r²SCAN gives RhRu2Ti3 in #123 a 3d orbital population per Ti atom (occupied states) of 2.7, an occupied Ti 3d band center relative to the Fermi level of -3.00 eV, a 4d orbital population per Ru atom (occupied states) of 7.4, an occupied Ru 4d band center relative to the Fermi level of -3.32 eV, a 4d orbital population per Rh atom (occupied states) of 8.3 and an occupied Rh 4d band center relative to the Fermi level of -3.72 eV.